DFT results

With r2SCAN+rVV10//rev-vdW-DF2, we obtain for the reaction SiCl3* → SiCl2* + Cl* on Si-terminated IrSi(011) (axes b < a < c) (remark: not checked against measurements) a reaction energy with each species adsorbed separately of -0.78 eV.
Calculations on the reaction Ru(dmpd)* + O* → Ru(CH3C(CH2)CHC(CH2)CH2)* + OH* on Ru(10-15) (dmpd: 2,4-dimethylpentadienyl) with RPBE//rev-vdW-DF2 (remark: this method puts whole depositions too far uphill) yield a reaction energy with each species adsorbed separately of 0.22 eV.
With r2SCAN on r2SCAN+rVV10 geometries, we obtain for the reaction Si-N + HCl → Si-Cl + H-N of one molecule with one Si-N bond in amorphous SiOCN with 11 at.% H (Si40O40N18C10H14 model) (for a single 1.72 Å bond selected for its low transition-state energy, attacked Si coordinated by 1 O and 3 N, leaving N by 1 H and 2 Si at 116° and 116° to that bond) (remark: the same calculation in r2SCAN+rVV10 missed its lab check on reaction energies; the glass is a bond-switching model; the attacked bond doesn't fully break) an E(product) − E(empty glass) − E(free molecule) of -0.28 eV.
With optB88-vdW//rev-vdW-DF2, we obtain for the elementary step cyclo[CCHCH(O)CHCHCH]* + O* -> cyclo[CCCH(O)CHCHCH]* + OH* on the Rh(211) surface (remark: not checked against measurements) a reaction energy with each species adsorbed separately of -0.49 eV.